Computed values

| crystal | system | theory | remark | minimum bond distance r_min(O–Si) [Å] | length of the longest oxygen–silicon bond [Å] | substrate–adsorbate bond distance d(O–La) [Å] |
|---|---|---|---|---|---|---|
| α-cristobalite SiO₂(101) with 4.9 Q³ silanols/nm² | surface O atom (bonded to 2 Si, and to La of the adsorbate; 1.7 Å below the adsorbate-free surface's top heavy atom) beside the adsorbed product of the step O-La(C5H5)2* + O3 → O-La(C5H5)(C5H5O3)* (earlier: LaCp3 binds at O-H and loses Cp as CpH), surface coverage 0.61 nm⁻² | r2SCAN+rVV10 | the product may have lower forms | 1.63 | 1.65 | 2.89 |